Calculated properties

With HSE06 ΔSCF on r2SCAN+rVV10 geometries, we obtain for a C atom (in C4H11O2Si; bonded to 2 H and 2 C) of the adsorbed product of the step O-Si(nPr)(OMe)2* + H2O → O-Si(nPr)(OH)(OMe)* + MeOH (earlier: Si(nPr)(OMe)3 binds at O-H and loses OMe as MeOH) on α-cristobalite SiO2(101) with 4.9 single silanols per nm² (coverage 0.61 per nm²) (remark: its lab check passed, but had no case like this; the product may have lower forms) a C 1s BE (vs. E_vac of the adsorbate-free surface, one-point calibration to experiment) of 290.42 eV.
Calculations on the impurity-diffusion jump of one vanadium atom into a neighboring gold vacancy in gold [Fm-3m] (jump vector (0, 0.5, 0.5) in fractional coordinates, jump length 2.92 Å) with RPBE + a wind-force scattering model (remark: the same calculation in r2SCAN missed its lab check; the functionals differ widely; not relaxed in its magnetic state) yield an electron-wind coefficient K = Z*_wind ρ for current along the jump (negative for a push along the electron flow) of -421 μΩ-cm.
With r2SCAN+rVV10, we obtain for octafluorocyclobutane adsorbed on hydroxylated wurtzite ZnO(10-10), with 3.0 terminal OH, 3.0 bridging OH and 3.0 H2O per nm² (adsorbed as the whole molecule, 0.75 per square nanometre) (remark: not checked against measurements) an adsorption energy, negative when adsorption is favourable of -0.56 eV.
Calculations on a free-standing HfO2 slab (parent phase: monoclinic P21/c, orientation: (100), cation layers: 6) (2×1 in-plane supercell, unpassivated) with HSE06 on r2SCAN+rVV10 geometries (remark: not checked against measurements) yield an E_surf (mean of both faces) of 1.82 J m⁻², a relative energy with the bulk monoclinic (P21/c) phase set to zero of 515.5 meV per cation and a magnitude of the vacuum-level step across the film of 0.00 eV.
Calculations on a single gas-phase pair of neutral He and Ar atoms (lowest-energy spin-unrestricted solution found) with scalar-relativistic r2SCAN yield a ⟨S^2⟩ at 2 Å separation of 0.00, a ⟨S^2⟩ at 2.2 Å separation of 0.00, a ⟨S^2⟩ at 2.4 Å separation of 0.00, a ⟨S^2⟩ at 2.6 Å separation of 0.00 and a ⟨S^2⟩ at 2.8 Å separation of 0.00.
With PBEsol on HSE06 geometries, we obtain for B on Si's site next to interstitial Co in diamond cubic Si [Fd-3m] (charge 0, spin 1, about C3v symmetry, nucleus: Si with 1 B at 2.09 Å and 3 Si at 2.39 Å, 4.26 Å from the atom with the most spin) a local spin population from Voronoi analysis of 0.003 electrons.
With B2GP-PLYP-D3(BJ)//ωB97X-D3(BJ), we obtain for the gas-phase dissociative ionization e⁻ + WO2(NEtMe)2 → WO2(NEtMe) + NEtMe⁺ (rearranged) + 2 e⁻ (remark: not checked against measurements) an Eth (thermochemical, 0 K) of 9.21 eV.
Calculations on the gas-phase reaction VCl3(NiPr2) → VCl3 + NiPr2 with ωB97M(2)//PBE0-D3(BJ) (remark: not checked against measurements) yield a bond dissociation enthalpy at 298 K of 306.7 kJ/mol.